We ran PBEsol on r²SCAN geometries on amorphous MoN with one Mo atom replaced by Zr (avg. over sites) (remark: not checked against measurements; a learned potential made the glass; some hops differ from the host atom's; sites were chosen for an easy hop of the host's atom) and found that its dopant–vacancy pair binding energy, adjacent Mo vacancy, positive if attractive is 0.56 eV and its vacancy-hop activation energy relative to Mo self-diffusion (migration barrier difference minus binding energy) is -0.95 eV.

We ran PBEsol on r²SCAN geometries on Na on Mo's site in amorphous MoN (mean over sites) (remark: not checked against measurements; a learned potential made the glass; only 2 sites gave a value; sites were chosen for an easy hop of the host's atom) and found that its dopant–vacancy pair binding energy, adjacent Mo vacancy, positive if attractive is 0.85 eV.

When amorphous Mo₂C with one Mo atom replaced by Ta (avg. over sites) is calculated with r2SCAN (remark: not checked against measurements; a learned potential made the glass; sites were chosen for an easy hop of the host's atom), the dopant–vacancy pair binding energy, adjacent Mo vacancy, positive if attractive is 0.08 eV, the migration energy for exchange with a neighbouring Mo vacancy is 0.97 eV and the vacancy-hop activation energy relative to Mo self-diffusion (migration barrier difference minus binding energy) is -0.17 eV.